* SnSSe [C2/m]: PBE+D3(BJ) volume per atom 24 Å³ per atom
* Sn3S2Se4 [R3, no. 146], atomically thin sheet, 1 layer: PBE (remark: doubtful: it includes the strain energy of another functional's geometry) formation energy from the elements -0.4 eV atom⁻¹